Computed values

Within r2SCAN+rVV10, Zn and Ti co-doped wurtzite AlN (16.7% and 16.7% of cation sites, respectively) ((0001) film at 0% biaxial strain, one quasi-random Al32Zn8Ti8N48 cell) (remark: this method missed its lab check) is found to have an ε∞,⊥ of 5.29 and an extraordinary component of the high-frequency dielectric tensor, E ∥ c of 5.59.
wurtzite AlN with Ca on 12.5% of the cation sites and Zr on 12.5% of the cation sites (stress-free, one quasi-random Al36Ca6Zr6N48 cell) was studied in DFT (r2SCAN) (remark: the same calculation in r2SCAN+rVV10 missed its lab check), where its ε∞,⊥ equals 4.88 and its extraordinary component of the high-frequency dielectric tensor, E ∥ c equals 5.08.
wurtzite Ga0.75Sc0.25N with Al on 16.7% of the cation sites (stress-free, one quasi-random Ga28Sc12Al8N48 cell) was studied in r2SCAN+rVV10 (remark: this method missed its lab check), where its ε∞,⊥ equals 5.46 and its extraordinary component of the high-frequency dielectric tensor, E ∥ c equals 5.62.
Zn and Hf co-doped wurtzite AlN (8.33% and 8.33% of cation sites, respectively) ((0001) film at -2% biaxial strain, one quasi-random Al40Zn4Hf4N48 cell) was studied in r2SCAN+rVV10 (remark: this method missed its lab check), where its ε∞,⊥ equals 4.59 and its extraordinary component of the high-frequency dielectric tensor, E ∥ c equals 4.90.
Within r2SCAN+rVV10, wurtzite GaN with 33.3% Y on the cation sublattice ((0001) film at 0% biaxial strain, one quasi-random Ga32Y16N48 cell) (remark: this method missed its lab check) is found to have an ε∞,⊥ of 6.02 and an extraordinary component of the high-frequency dielectric tensor, E ∥ c of 6.05.
Within DFT (LDA), Zn and V co-doped wurtzite AlN (16.7% and 8.33% of cation sites, respectively) (stress-free, one quasi-random Al36Zn8V4N48 cell) (remark: the same calculation in r2SCAN+rVV10 missed its lab check; the gap is narrow, which makes responses unsure) is found to have an ε∞,⊥ of 5.71 and an extraordinary component of the high-frequency dielectric tensor, E ∥ c of 6.17.
Within hybrid DFT (HSE06), wurtzite GaN with Sb on 16.7% of the cation sites (stress-free, one quasi-random Ga40Sb8N48 cell) (remark: the same calculation in r2SCAN+rVV10 missed its lab check) is found to have an ε∞,⊥ of 6.97 and an extraordinary component of the high-frequency dielectric tensor, E ∥ c of 7.55.
Sr and Ti co-doped wurtzite AlN (4.17% and 4.17% of cation sites, respectively) (stress-free, one quasi-random Al44Sr2Ti2N48 cell) was studied in DFT (LDA) (remark: the same calculation in r2SCAN+rVV10 missed its lab check), where its ε∞,⊥ equals 4.81 and its extraordinary component of the high-frequency dielectric tensor, E ∥ c equals 5.04.
Within DFT (r2SCAN), wurtzite GaN with Ca on 8.33% of the cation sites and Ti on 8.33% of the cation sites ((0001) film at -2% biaxial strain, one quasi-random Ga40Ca4Ti4N48 cell) (remark: the same calculation in r2SCAN+rVV10 missed its lab check) is found to have an ε∞,⊥ of 5.65 and an extraordinary component of the high-frequency dielectric tensor, E ∥ c of 6.01.
wurtzite GaN with Mg on 25% of the cation sites and Si on 25% of the cation sites (stress-free, one quasi-random Ga24Mg12Si12N48 cell) was studied in r2SCAN+rVV10 (remark: this method missed its lab check), where its ε∞,⊥ equals 4.84 and its extraordinary component of the high-frequency dielectric tensor, E ∥ c equals 4.99.
Within DFT-PBEsol, wurtzite AlN with 25% Yb on the cation sublattice (stress-free, one quasi-random Al36Yb12N48 cell) (remark: the same calculation in r2SCAN+rVV10 missed its lab check) is found to have an ε∞,⊥ of 5.27 and an extraordinary component of the high-frequency dielectric tensor, E ∥ c of 5.46.
Ca and Si co-doped wurtzite AlN (8.33% and 8.33% of cation sites, respectively) ((0001) film at 0% biaxial strain, one quasi-random Al40Ca4Si4N48 cell) was studied in DFT (r2SCAN) (remark: the same calculation in r2SCAN+rVV10 missed its lab check), where its ε∞,⊥ equals 4.34 and its extraordinary component of the high-frequency dielectric tensor, E ∥ c equals 4.51.